* the gas-phase dissociative ionization e⁻ + NO2 → NO + O⁺ + 2 e⁻: ωB97M-V//ωB97X-D3(BJ) (remark: not checked against measurements; unsure, as CCSD(T) disagrees) thermodynamic threshold energy at 0 K 16.89 eV
* gas-phase dissociative ionization e⁻ + CHF=CF → CHF + CF⁺ + 2 e⁻, parent molecule: 1,2-difluorovinyl radical: B2GP-PLYP-D3(BJ)//ωB97X-D3(BJ) (remark: not checked against measurements) thermodynamic threshold energy at 0 K 13.72 eV
* the gas-phase dissociative electron attachment e⁻ + CoOBr2 → CoBr2 + O⁻: PBE0-D3(BJ)//ωB97X-D3(BJ) (remark: not checked against measurements) thermodynamic threshold energy at 0 K 0.39 eV
* gas-phase dissociative ionization e⁻ + GaMe2(OiPr) → GaMe(OiPr) + CH3⁺ + 2 e⁻: B2GP-PLYP-D3(BJ)//ωB97X-D3(BJ) (remark: not checked against measurements) thermodynamic threshold energy at 0 K 12.92 eV
* process CH2I(g) + e⁻ → CHI(g) + H⁺(g) + 2e⁻: PBE0-D3(BJ)//ωB97X-D3(BJ) (remark: not checked against measurements; a ground state's spin is unsure) thermodynamic threshold energy at 0 K 18.19 eV
* gas-phase dissociative electron attachment e⁻ + GeH2(OMe) → GeH(OMe)⁻ + H: B2GP-PLYP-D3(BJ)//ωB97X-D3(BJ) (remark: not checked against measurements) thermodynamic threshold energy at 0 K 1.15 eV
* gas-phase dissociative electron attachment e⁻ + Hf(tBu)Cl3 → Hf(tBu)Cl2 + Cl⁻: B2GP-PLYP-D3(BJ)//ωB97X-D3(BJ) (remark: not checked against measurements) thermodynamic threshold energy at 0 K 1.97 eV
* the gas-phase dissociative ionization e⁻ + GaMe2(CF3) → GaMe2 + CF3⁺ + 2 e⁻: CCSD(T)//ωB97X-D3(BJ) (remark: not checked against measurements) thermodynamic threshold energy at 0 K 12.40 eV
* loss of Cl⁻ from Ga(SiCl3)Cl2 on gas-phase electron attachment to leave neutral Ga(SiCl3)Cl: r2SCAN-D4//ωB97X-D3(BJ) (remark: not checked against measurements) thermodynamic threshold energy at 0 K 0.58 eV
* the gas-phase ion-pair formation e⁻ + SnH3(SiH3) → SnH2(SiH3)⁺ + H⁻ + e⁻: PBE0-D3(BJ)//ωB97X-D3(BJ) (remark: not checked against measurements) thermodynamic threshold energy at 0 K 9.64 eV
* process CHF2CF2(g) + e⁻ → C2HF3(g) + F⁺(g) + 2e⁻, parent molecule: 1,1,2,2-tetrafluoroethyl radical: PBE0-D3(BJ)//ωB97X-D3(BJ) (remark: not checked against measurements) thermodynamic threshold energy at 0 K 20.04 eV
* gas-phase dissociative electron attachment e⁻ + WF5(OEt) → WF4(OEt)⁻ + F: ωB97M-V//ωB97X-D3(BJ) (remark: not checked against measurements) thermodynamic threshold energy at 0 K 3.08 eV
* YI2⁺ + OH⁻ channel in the electron-impact ion-pair dissociation of gas-phase YI2(OH): CCSD(T)//ωB97X-D3(BJ) (remark: not checked against measurements) thermodynamic threshold energy at 0 K 10.42 eV
* the gas-phase dissociative electron attachment e⁻ + InMe(NHtBu) → In(NHtBu)⁻ + CH3: ωB97M-V//ωB97X-D3(BJ) (remark: not checked against measurements) thermodynamic threshold energy at 0 K 0.76 eV
* SH⁻ formation via Bi atom loss upon electron attachment to gas-phase Bi(SH): CCSD(T)//ωB97X-D3(BJ) (remark: not checked against measurements) thermodynamic threshold energy at 0 K -0.13 eV
* the gas-phase dissociative electron attachment e⁻ + Ta(CH2Ph)Cl4 → Ta(CH2Ph)Cl3⁻ + Cl: r2SCAN-D4//ωB97X-D3(BJ) (remark: not checked against measurements) thermodynamic threshold energy at 0 K 2.05 eV